{"formula": "polar o-Hf₀.₅Zr₀.₅O₂ with 6.25% of the cations replaced by Ca and 3.12% of the O sites left vacant as compensation", "case": "(001) layer strained biaxially by +2%, random alloy modelled by a single Hf₁₅Zr₁₅Ca₂O₆₂ SQS, no domain walls, long axis as 1 and polarization direction as 3, fluorite taken as the nonpolar reference", "xc": "GGA-PBEsol", "remark": "not checked against measurements", "d33,f along the film normal [pm/V]": -5.12}
{"formula": "bare (0001)-oriented ruthenium surface", "case": "Si atom (in C2H6FSi; bonded to F and 2 C, and to Ru of the surface) of reacted SiMe3F (split into C2H6FSi (on Ru) and CH3 (on Ru)), 0.99 nm⁻² coverage", "xc": "r2SCAN ΔSCF on r2SCAN+rVV10 geometries", "remark": "not checked against measurements; other products may be lower", "core-level Si 2p3/2 binding-energy shift (relative to Si bonded to F and 3 C in gaseous SiMe3F, after adding the adsorbate-free surface's work function) [eV]": -1.58, "initial-state part of the Si 2p3/2 shift (relative to Si bonded to F and 3 C in gaseous SiMe3F, after adding the adsorbate-free surface's work function) [eV]": 1.31, "final-state (screening) part of the Si 2p3/2 shift (relative to Si bonded to F and 3 C in gaseous SiMe3F, after adding the adsorbate-free surface's work function) [eV]": -2.89}